Simulation summary

Calculations on Ag3MnSe4 (I-42m) with HSE06 hybrid DFT yield a computed band gap of 0.00 eV.

With r²SCAN+rVV10, we obtain for C₁₁H₁₉N₄O₄P (P-1, No. 2) a mean electron mass of 25.00 electron masses.

Calculations on MnCeGe (P4/nmm, No. 129) with r2SCAN meta-GGA (remark: metallic, and in good metals electrons carry most of the heat) yield a bulk over shear modulus of 1.38, a longitudinal sound speed of 4.29 km/s, a transverse sound speed of 2.60 km/s, a mean sound speed of 2.88 km/s, a Debye temperature of 306 K and a minimum lattice thermal conductivity of 0.68 W/(m K).

Calculations on Mg2Ag3Ga (Cmmm) with r2SCAN meta-GGA yield a mean Bader basin volume (Mg) of 6.1 Å³, a mean Bader basin volume (Ag) of 24.6 Å³ and a mean Bader basin volume (Ga) of 18.4 Å³.